Calculations on the Al2O3/NbRu interface with r²SCAN (remark: a learned potential made the glass) yield a vacuum work function of the separated metal slab of 4.05 eV and an unrelaxed work of separation of 2.17 J m-2.
Calculations on NiSi3 on amorphous HfSiO4 with r²SCAN (remark: a learned potential made the glass) yield a vacuum work function of the separated metal slab of 4.74 eV and an unrelaxed work of separation of 0.931 J m-2.
Calculations on IrZn on amorphous Al2O3 with r²SCAN (remark: a learned potential made the glass) yield a vacuum work function of the separated metal slab of 4.12 eV and an unrelaxed work of separation of 1.30 J m-2.
Calculations on the HfO2/Ca3Ni interface with r²SCAN (remark: a learned potential made the glass) yield a vacuum work function of the separated metal slab of 2.83 eV.